Simulation summary

DD-r²SCANH predicts that O substituting for F (site 2 of 4) in BaFe2F8 in C2 (1 in 24) has a calculated largest gap near EF of 5.381 eV, a calculated energy gap between occupied and unoccupied states of 5.381 eV, a net spin magnetization integrated over the cell of 1 μB and a largest single-site spin moment (m_max) of 4.319 μB.
HSE06 predicts that a substitutional P impurity at the S site (P_S) (site 3 of 3) in orthorhombic Pb₆S₅Se in Pmmm, #47 (sublattice concentration 1/10) has a calculated largest gap near EF of 0.480 eV and a calculated energy gap between occupied and unoccupied states of 0.000 eV.
GW (G₀W₀@r²SCAN) predicts that a neutral vacancy on the O sublattice (V_O) (site 1 of 6) in orthorhombic Al₄GeSiO₁₀ in Amm2, #38 (simulation box of 48 atoms) has a calculated largest gap near EF of 5.109 eV and a calculated energy gap between occupied and unoccupied states of 5.109 eV.
DD-RSH-CAM predicts that W substituting for Si in In2Si2O7 in C2/m (25% W) has a calculated largest gap near EF of 3.471 eV, a calculated energy gap between occupied and unoccupied states of 2.506 eV, a net spin magnetization integrated over the cell of 2 μB and a largest single-site spin moment (m_max) of 0.979 μB.
B3PW91 gives monoclinic Na₅PuO₆ (sodium plutonium oxide) in C2/m, #12 a calculated largest gap near EF of 3.744 eV, a calculated energy gap between occupied and unoccupied states of 3.744 eV and a largest single-site spin moment (m_max) of 1.467 μB.
HSE06 predicts that monoclinic Sc₄InAl₂N₇ (scandium indium aluminum nitride) in Cm, #8 has a calculated largest gap near EF of 2.050 eV and a calculated energy gap between occupied and unoccupied states of 2.050 eV.
r2SCAN predicts that a neutral vacancy on the Al sublattice (V_Al) (site 2 of 2) in monoclinic Ga₄Al₂PAs₅ in Pm, #6 (simulation box of 24 atoms) has a calculated largest gap near EF of 1.002 eV and a calculated energy gap between occupied and unoccupied states of 0.000 eV.
HSE06@PBE predicts that In4GaAlP6 in P3m1 has a calculated largest gap near EF of 1.399 eV and a calculated energy gap between occupied and unoccupied states of 1.399 eV.
B3LYP predicts that monoclinic Hf₅ZrN₄O₆ in Cm, #8 has a calculated largest gap near EF of 4.628 eV and a calculated energy gap between occupied and unoccupied states of 4.628 eV.
HSE06 predicts that a substitutional Si impurity at the P site (Si_P) in monoclinic FePO₄ in C2, #5 (sublattice concentration 1/4) has a calculated largest gap near EF of 3.068 eV, a calculated energy gap between occupied and unoccupied states of 0.473 eV, a net spin magnetization integrated over the cell of 0.999 μB and a largest single-site spin moment (m_max) of 4.185 μB.
HSE06+D3(BJ) gives a neutral Sn antisite on the Ti site (Sn_Ti) in trigonal HfTiSnS₆ (hafnium titanium tin sulfide) in P3m1, #156 (simulation box of 36 atoms) a calculated largest gap near EF of 0.502 eV and a calculated energy gap between occupied and unoccupied states of 0.502 eV.
DD-r²SCANH gives Te substituting for Pb in tetragonal PbTiO3 in P4mm (1 in 8) a calculated largest gap near EF of 2.485 eV, a calculated energy gap between occupied and unoccupied states of 0.662 eV, a net spin magnetization integrated over the cell of 1.996 μB and a largest single-site spin moment (m_max) of 0.290 μB.